First-principles data

Calculations on Ni2Ir2GeSi [#99] with MACE-MPA-0 (machine-learned potential) yield an enthalpy of formation of -0.34 eV atom⁻¹.